Calculated properties

* indium aluminum arsenide (InAl₃As₄) (P4̄3m), point defect Ru_Al, ordered alloy: r²SCAN r_min(Ru–As), charge state q = +1 2.39 angstrom, magnitude of the Ru displacement from its lattice site for defect charge +1 0.01 angstrom, r_min(Ru–As), charge state q = 0 2.42 angstrom, magnitude of the Ru displacement from its lattice site for defect charge 0 0.04 angstrom, r_min(Ru–As), charge state q = -2 2.45 angstrom, magnitude of the Ru displacement from its lattice site for defect charge -2 0.02 angstrom